amorphous InGaZnO4 (cooled at 270 K/ps), In atom (bonded to 6 O; 3.53 Å from the defect) at interstitial H (charge -1; as H on metal; nearest metals Ga at 1.6 Å, Ga at 2.2 Å, In at 2.2 Å, Ga at 2.8 Å and Zn at 3.0 Å); r2SCAN meta-GGA (remark: not checked against measurements; a learned potential made the glass; usually not the lowest form at this charge; without the cell's charged background, about 0.2 eV higher per unit of positive charge; with the core hole its sign may differ); initial-state In 1s binding-energy shift (relative to its element's mean in the defect-free film): -0.07 eV; initial-state In 1s binding-energy shift (relative to the same atom without the defect): -0.06 eV
beta-Si3N4 [P63/m], C on N's site next to a vacancy of N, in its lowest form at each charge; r2SCAN meta-GGA (remark: not checked against measurements); lowest principal value of the elastic dipole (positive if it expands the crystal) (charge +2, Fermi level at the valence band top): 5.3 eV; middle principal value of the elastic dipole (positive if it expands the crystal) (charge +2, Fermi level at the valence band top): 14.2 eV; highest principal value of the elastic dipole (positive if it expands the crystal) (charge +2, Fermi level at the valence band top): 22.2 eV